{"compound": "S diffusion along the Σ27 (115)[1-10] symmetric tilt grain boundary in fcc Cu", "method": "PBEsol", "remark": "the same calculation in r2SCAN missed its lab check", "relative stability of substitutional S (energy above the lowest-energy S state there) [eV]": 0.00, "relative stability of the S_Cu–V_Cu pair (energy above the most stable S state there) [eV]": 0.57, "interstitial or interstitialcy S defect energy, with the most stable S state there as zero [eV]": 0.50}
{"compound": "amorphous SiO2 with 1.4 free OH per nm²", "system": "one impact of a neutral 25 eV Kr atom, incident along the normal, aimed at a point 0.1 Å from the highest Si atom, on a line that passes 1.28 Å from O at the top and 1.96 Å from H 0.1 Å above the top, slab at 0 K, depths below the host's highest atom, negative above it", "method": "r²SCAN molecular dynamics", "remark": "one trajectory, not a mean; a learned potential made the glass", "projectile depth d(t = 1.3 fs) [Å]": -3.21, "projectile depth d(t = 10.3 fs) [Å]": -2.52, "projectile depth d(t = 19.3 fs) [Å]": -1.85, "projectile depth d(t = 28.3 fs) [Å]": -1.22, "projectile depth d(t = 40.3 fs) [Å]": -0.58, "projectile depth d(t = 80.8 fs) [Å]": -0.30}
{"compound": "second intermediate species in Si–N bond rupture through attack of OH⁻ on SiF3-NHSiH3 (a molecular model of silicon nitride) in aqueous medium", "system": "2 further explicit waters, etchant at 1 mol/L, associative path; at this point: adduct", "method": "B3LYP-D4/C-PCM", "Si-N bond distance (bond to the leaving group) [Å]": 2.010, "interatomic distance between Si and O in the new bond [Å]": 1.620, "angle subtended at the central atom by the added group and the leaving group [°]": 91}
{"compound": "Pt2Al3", "space_group": "#164", "method": "r²SCAN", "remark": "not checked against measurements", "ballistic conductance per cross-sectional area of the bulk crystal for [2-1-10] transport at 300 K [×10¹⁵ S/m²]": 0.484}
{"compound": "reaction CH3OH* → CH2OH* + H* on Mo(110) with 1.1 toluene per nm² preadsorbed", "system": "1.75 nm² of surface per periodic cell", "method": "harmonic transition-state theory on rev-vdW-DF2", "remark": "this method missed its lab check on clean surfaces' barriers", "log₁₀ of the forward rate constant kf (s⁻¹) at 200 °C": 6.2, "log₁₀ of the forward rate constant kf (s⁻¹) at 300 °C": 7.1, "log₁₀ of the forward rate constant kf (s⁻¹) at 400 °C": 7.8, "base-10 logarithm of the per-site reverse rate constant in s⁻¹ at 300 °C and unit coverages": 3.0}
{"compound": "monoclinic zirconium oxide", "system": "complex of a substitutional Ti impurity at the Zr site and an O vacancy, charge 0, spin 1, on the O site with 3 Zr at a mean 2.09 Å, about C1 symmetry, nucleus: Ti with 6 O at 2.04 to 2.28 Å, part of the defect and with the most spin", "method": "r²SCAN on HSE06 geometries", "remark": "transition-metal guests' couplings missed their lab check; the orbital term is left out, and may be large; in a test radical the isotropic part was over 25% off the all-electron value", "dipolar hyperfine constant T for ⁴⁷Ti (A∥ = a_iso + 2T) [MHz]": 7.17}
{"compound": "isolated Au adatom on Ag(110)", "method": "RPBE", "remark": "the same calculation in r2SCAN+rVV10 missed its lab check on metal adatoms", "energy change on adsorbing an isolated atom on the surface (negative if bound) [eV]": -2.517}
{"compound": "niobium disilicide", "space_group": "#180", "system": "Os diffusion by exchange with a vacancy, substitutional on the Nb site, paired with V_Nb", "method": "RPBE on r²SCAN geometries", "remark": "not checked against measurements", "solute–vacancy binding energy (positive = attractive) [eV]": 0.41}
{"compound": "the gas-phase abstraction Ta(CH3)3Cl2 + GeH3 → Ta(CH3)3Cl + GeH3Cl", "method": "ωB97M-V//ωB97X-D3(BJ)", "remark": "this method missed its lab check on transition metals' reaction enthalpies; strong spin-orbit coupling is left out", "enthalpy of reaction at 298 K [kJ/mol]": 9.7, "ΔGr at 1 bar and 100 °C [kJ/mol]": -2.4, "ΔGr at 1 bar and 200 °C [kJ/mol]": -6.3, "ΔGr at 1 bar and 300 °C [kJ/mol]": -10.4, "ΔGr at 1 bar and 400 °C [kJ/mol]": -14.5}
{"compound": "amorphous indium zinc oxide with an atomic In:Zn ratio of 1:2", "system": "O atom (bonded to 1 In and 3 Zn at 1.99 to 2.27 Å), no defects, quench #5", "method": "LAK on r²SCAN geometries", "remark": "such values missed their lab check; a learned potential made the glass; the sign means little, as η is near 1", "¹⁷O C_Q [MHz]": 3.53}
{"compound": "gas-phase dissociation Sc(NHMe)3 → Sc(NHMe)2 + NHMe", "method": "r²SCAN-D4//ωB97X-D3(BJ)", "remark": "not checked against measurements", "D_0 [eV]": 3.80}
{"compound": "a-In–Ga–Zn–O with cation ratio In:Ga:Zn = 1:1:2", "system": "Zn atom (bonded to 4 O; 3.28 Å from the defect) at an O vacancy holding one H (charge +1; as H on metal; the missing O was bonded to 1 Ga and 3 Zn; nearest metals Zn at 1.8 Å, Zn at 1.8 Å, Zn at 2.2 Å, Ga at 2.7 Å and Zn at 3.3 Å)", "method": "r²SCAN", "remark": "not checked against measurements; a learned potential made the glass; without the cell's charged background, about 0.2 eV higher per unit of positive charge; with the core hole its sign may differ", "initial-state Zn 1s core-level binding energy shift relative to the Zn average in the defect-free film [eV]": 0.28, "initial-state Zn 1s core-level binding energy shift relative to the same atom in the defect-free structure [eV]": 0.14}
{"compound": "scandium trialuminide", "space_group": "#221", "system": "Cu3Au-type structure, (110) biaxial tension, in-plane strains equal, out-of-plane direction relaxed", "method": "PBEsol", "average in-plane true stress at 12% biaxial strain [GPa]": 14.0}
{"compound": "substitutional V on the Ti site in amorphous Ti35Al15N50", "system": "avg. over sites", "method": "r²SCAN", "remark": "not checked against measurements; a learned potential made the glass; only 2 sites gave a value; sites were chosen for an easy hop of the host's atom", "solute–vacancy binding energy for an adjacent Ti vacancy (positive = attraction) [eV]": -0.10, "difference in vacancy-mediated diffusion activation energy from Ti self-diffusion, taken as barrier difference less vacancy binding energy [eV]": 0.17}
{"compound": "Be/Ti co-doped rocksalt AlN with 4.17% Be and 4.17% Ti on the cation sites", "system": "relaxed lattice parameters and positions (zero stress), one Al44Be2Ti2N48 SQS, no configurational averaging", "method": "r²SCAN+rVV10", "remark": "not checked against measurements", "unit-cell edge length a [Å]": 4.042}
{"compound": "oxygen vacancy with an added fluorine atom near the interface of orthorhombic Hf0.5Zr0.5O2(100) deposited on amorphous SiO2", "system": "depth into orthorhombic Hf0.5Zr0.5O2 from interface 1: 1.8 Å", "method": "HSE06", "remark": "one site in one model; the defect moves or rebonds away from this site; not checked against measurements", "binding energy (positive if bound) relative to interstitial F 3.5 Å into the orthorhombic Hf0.5Zr0.5O2 (Fermi level at the VBM of orthorhombic Hf0.5Zr0.5O2) [eV]": 1.47, "binding energy (positive if bound) relative to interstitial F 3.5 Å into the orthorhombic Hf0.5Zr0.5O2 (Fermi level at mid-gap of orthorhombic Hf0.5Zr0.5O2) [eV]": 1.47}
{"compound": "the reaction Si2Cl6* → SiCl2SiCl3* + Cl* on Co/Si-terminated CoSi(100) precovered with 2.6 Me-amd per nm²", "system": "1.56 nm² cell, Me-amd: N,N'-dimethylacetamidinate", "method": "r²SCAN+rVV10//rev-vdW-DF2", "remark": "the same calculation in rev-vdW-DF2 missed its lab check on clean surfaces' barriers; the saddle has no imaginary mode on a rigid slab; the slab's lower magnetic state isn't used; the clean surface's cell may differ in width", "ETS(covered) − ETS(clean), both relative to the gas phase [eV]": 0.34}
{"compound": "amorphous In-Ga-Zn oxide (In:Ga:Zn = 2:1:1)", "system": "O atom (bonded to 4 In; 2.92 Å from the defect) at an O vacancy with one H 2.2 Å away (charge -1; as H on metal; the missing O was bonded to 1 In and 2 Ga; the metals nearest to the vacant site are Ga at 1.0 Å, Ga at 1.8 Å, In at 2.7 Å, In at 3.0 Å and Zn at 3.4 Å)", "method": "r²SCAN", "remark": "such values missed their lab check; a learned potential made the glass; metals trap two of the electrons, and in HSE06 such forms are almost never as stable as charge +1", "¹⁷O C_Q [MHz]": 1.46, "η (EFG)": 0.81}
{"compound": "anatase TiO2:Nd,Ta (1 Nd and 1 Ta at Ti sites, 16-formula-unit cell)", "system": "lowest-energy config. found, stress = 0, SG P1, ideal anatase axes, a ≤ b, single domain, const. strain, T = 0 K", "method": "PBEsol", "remark": "the same calculation in r2SCAN+rVV10 missed its lab check; functionals disagree over twofold along one direction; functionals disagree on whether it's polar; the cell is polar, so this may be a frozen ferroelectric's response", "smallest principal component of the static permittivity tensor": 25.5, "intermediate principal static dielectric constant": 44.1, "static relative permittivity εr (maximum principal value)": 58.8}
{"compound": "ferroelectric Pca2_1 Hf0.5Zr0.5O2(001) film sandwiched between Ti-terminated TiN(111) electrodes under short-circuit conditions", "system": "8-cation-layer single-domain film, chemically ordered alloy, rock-salt TiN electrodes strained to match it, abrupt interfaces, polarization relative to cubic fluorite, O-enriched top interface (1/6 atom added per outermost cation), polarized toward the top electrode", "method": "PBEsol with a finer k-mesh on r²SCAN+rVV10 geometries", "remark": "the same calculation in HSE06 missed its lab check; sensitive to spin", "electron Schottky barrier height with polarization pointing toward the interface [eV]": 0.62}
{"compound": "gas-phase dissociative electron attachment e⁻ + RhCp(NCMe) → Rh(NCMe)⁻ + Cp", "system": "NCMe: acetonitrile", "method": "PBE0-D3(BJ)//ωB97X-D3(BJ)", "remark": "not checked against measurements; a ground state's spin is unsure", "thermochemical onset at 0 K [eV]": 2.77}
{"compound": "Rh interstitial in a-GeO2", "system": "charge 0 e, most stable site in each amorphous cell, cell-averaged", "method": "r²SCAN+rVV10 on r²SCAN geometries", "remark": "not checked against measurements; a learned potential made the glass", "solution energy with bulk rhodium as the reference state [eV]": 2.16, "insertion energy relative to an isolated Rh atom [eV]": -3.63}
{"compound": "breaking of the Ge–H bond in GeH3-H by aqueous NH2O⁻", "system": "microsolvated by 3 additional H2O, c(etchant) = 1 mol/L, direct path without an adduct", "method": "PBE0-D3(BJ)/SMD//B3LYP-D4", "remark": "this method missed its lab check; no saddle was found, so a constrained structure stands in for it", "free energy of TS1 (forming Ge-O, breaking Ge-H) relative to isolated reactants at 25 °C [kJ/mol]": 123.4}
{"compound": "parallel bilayer of boron phosphide sliding from Ab Bc to Ab Ca stacking", "system": "stacking listed bottom to top, anions in uppercase", "method": "r²SCAN+rVV10", "remark": "this method missed its lab check", "Frenkel–Kontorova width of a shear-type domain wall [nm]": 5.73}